DFT results

Compound & Symmetry & System & Method & Result \\
\hline
Cs₄B₉S₉ & P-1 & (001) surface plane, outermost layer Cs, subsurface S and Cs & DFT-r2SCAN & displacement of surface cesium atoms away from the middle of the slab -0.06 angstrom \\
SrGa2Se4 & Cccm & (011) surface, ending in 2 Se over Ga & r²SCAN+rVV10 & displacement of surface selenium atoms away from the middle of the slab 0.09 angstrom \\
CsNdP₄O₁₂ (cesium neodymium tetraphosphate) & P2₁ & (10-1) surface plane, outermost layer a half-occupied layer of O, subsurface 2 O, a half-occupied layer of O and NdP & DFT-r2SCAN & displacement of surface oxygen atoms away from the middle of the slab 0.31 angstrom \\
MnBaP₂O₇ & P2₁/c & (001) surface plane, outermost layer O, subsurface Ba & r²SCAN+U & displacement of surface oxygen atoms away from the middle of the slab -0.34 angstrom \\